Simulation summary

When CsRb intermetallic (P4/mmm) ((001) biaxial strain, ε = -3.6%) is calculated with optB86b-vdW, the electronic density of states near the Fermi level (within about 0.2 eV) is 0.986 states/eV per atom, the Fermi-surface average of v$_F$ is 4.570 10⁵ m/s and the half-trace of the in-plane stress tensor (compression negative) is 0.043 GPa.

We ran DFT-LDA on GeSi$_5$C$_2$ (Pmm2) ((001) in-plane biaxial strain of +1%, no out-of-plane cell relaxation) and found that its electronic density of states near the Fermi level (within about 0.2 eV) is 0.067 states/eV per atom.

When K$_3$Au$_3$Bi$_2$ intermetallic (P$\bar{6}$m2) is calculated with PBE+rVV10L, the electronic density of states near the Fermi level (within about 0.2 eV) is 0.335 states/eV per atom.

When CoNi$_3$SiGe$_3$ (Pm) is calculated with optB86b-vdW, the electronic density of states near the Fermi level (within about 0.2 eV) is 0.331 states/eV per atom.

When TaNbAsP (Pmm2) is calculated with r2SCAN meta-GGA (remark: doubtful), the electronic density of states near the Fermi level (within about 0.2 eV) is 0.094 states/eV per atom.

We ran r2SCAN+rVV10 on Co$_2$PtNi intermetallic (Pmmm) and found that its electronic density of states near the Fermi level (within about 0.2 eV) is 0.805 states/eV per atom, its Fermi-surface average of v$_F$ is 3.457 10⁵ m/s, its spin polarization near the Fermi level is -65.07 % and its maximum site-projected spin moment is 2.045 Bohr magnetons.

We ran optB88-vdW on iron nickel boride (FeNiB$_2$) (Pmn2$_1$) (under +4.5% shear between [001] and [010]) (remark: doubtful) and found that its electronic density of states near the Fermi level (within about 0.2 eV) is 0.355 states/eV per atom.

We ran GGA-PBE on InBP$_2$ (R3m) ((0001) biaxial strain, ε = -1%) and found that its electronic density of states near the Fermi level (within about 0.2 eV) is 0.082 states/eV per atom.

When CrWB2 (Amm2) (on the lattice of NbWB2) is calculated with GGA-PBE, the electronic density of states near the Fermi level (within about 0.2 eV) is 0.713 states/eV per atom and the Fermi-surface average of v$_F$ is 3.499 10⁵ m/s.

When InSnTe2 (P4/mmm) is calculated with WC, the electronic density of states near the Fermi level (within about 0.2 eV) is 0.434 states/eV per atom and the Fermi-surface average of v$_F$ is 5.839 10⁵ m/s.

We ran WC on WMoRu5Ir (Amm2) and found that its electronic density of states near the Fermi level (within about 0.2 eV) is 0.863 states/eV per atom.

We ran GGA-PBE on ScTi6V (P-6m2) and found that its electronic density of states near the Fermi level (within about 0.2 eV) is 1.143 states/eV per atom.

When B2 cobalt aluminide (Pm$\bar{3}$m) (pressurized to 6 GPa) is calculated with GGA-PBEsol, the electronic density of states near the Fermi level (within about 0.2 eV) is 0.384 states/eV per atom and the Fermi-surface average of v$_F$ is 3.034 10⁵ m/s.

When WReTe4 (P-6m2) is calculated with rSCAN, the electronic density of states near the Fermi level (within about 0.2 eV) is 0.534 states/eV per atom.

When PtAgCuAl (Pmmm) (+1% uniaxial strain along [010], other dimensions held) is calculated with optB88-vdW, the electronic density of states near the Fermi level (within about 0.2 eV) is 0.372 states/eV per atom, the Fermi-surface average of v$_F$ is 7.336 10⁵ m/s, the strain energy per atom is 0.950 meV per atom and the stress along the uniaxial loading direction (positive for tension) is 1.929 GPa.

When WAg (Pm-3m) is calculated with GGA-PBEsol, the electronic density of states near the Fermi level (within about 0.2 eV) is 1.231 states/eV per atom, the Fermi-surface average of v$_F$ is 3.867 10⁵ m/s and the energy relative to the Cmmm phase is 507.3 meV per atom.